First-principles data

ThRu3B2 (space group P6/mmm), (10-11) surface | r2SCAN+rVV10 | surface energy γ: 2.49 J/m²
monoclinic SnCu2O3(010) surface (space group C2/m, #12) | DFT-r2SCAN (remark: perhaps lowered by a distortion) | surface energy γ: 0.60 J/m²
CaAu12Pb3Bi2 (space group P3m1), (10-11) surface | DFT-r2SCAN | surface energy γ: 0.68 J/m²
tetragonal PdZr2H2(112) surface (space group I4/mmm, #139) | DFT-PBE | surface energy γ: 1.63 J/m²
trigonal W2CO2(0001) surface (space group P3m1, #156), another cut of the same face | DFT-r2SCAN | surface energy γ: 0.04 J/m²
orthorhombic PtLa2CaGe2(102) surface (space group Pnma, #62) | DFT-r2SCAN | surface energy γ: 0.85 J/m²
monoclinic RhOF(011) surface (space group P21/c, #14) | DFT-r2SCAN | surface energy γ: 1.11 J/m²
monoclinic CoFePr2Si6(10-2) surface (space group Cm, #8), NM calculation | DFT-r2SCAN | surface energy γ: 1.35 J/m²
orthorhombic InLaO3(121) surface (space group Pnma, #62) | r2SCAN+rVV10 | surface energy γ: 1.37 J/m²
β1-ZnNi(101) surface, NM calculation | DFT-PBE | surface energy γ: 1.43 J/m²
Ca3PN (space group Pnma), (100) surface | r2SCAN+rVV10 | surface energy γ: 1.00 J/m²
CaAcAgSi2 (space group Cmcm), (010) surface | DFT-r2SCAN | surface energy γ: 0.57 J/m²